crystal & symmetry & case & method & result & observed \\
\hline
TiTaIr2 & P4/mmm & - & vdW-DF-cx & electronic density of states near the Fermi level (within about 0.4 eV) 0.614 states/eV per atom & - \\
YCu2Ga2 & Fmmm & - & DFT (PBEsol) & average volume per atom 16.6 Å^3/atom & - \\
SrGa2S4 & Cccm & As substituting for S (As_S) (site 1 of 2), substitution level 1/32 & HSEsol & calculated largest spacing between adjacent energy levels near the Fermi level 1.855 eV; calculated HOMO-LUMO energy gap ΔEHL 1.367 eV; cell spin magnetic moment 1 μ_B; largest local spin magnetic moment μ_spin 0.362 μ_B & undoped SrGa2S4 (orthorhombic, Fddd): band gap = 4.4 eV \\
Zn2HfO4 & C2/m & Ga substituting for Zn, 1 in 10 & DFT (PBEsol) & energy of substitution 0.84 eV & - \\